CO at the mono-H-terminated Ge(110) surface, one H per topmost Ge, coverage 0.74 per nm², intact by r2SCAN+rVV10 => min. nonbonded d(C···Ge), C in adsorbate, Ge in surface 3.76 Å, largest C-O bond length change, adsorbed minus free molecule 0.000 Å